First-principles data

[DFT-r2SCAN] Ba3 Cu4 F3 La1 O1 Se4 [No. 2]: B0 = 62 GPa
[DFT-r2SCAN] Mn2Co3IrSi2 [Pn-3m]: B0 = 238 GPa
[r²SCAN+rVV10] calcium tin arsenide CaSnAs [No. 129]: B0 = 49 GPa
[DFT-r2SCAN] Cu1 La3 N2 O1 [No. 123]: B0 = 124 GPa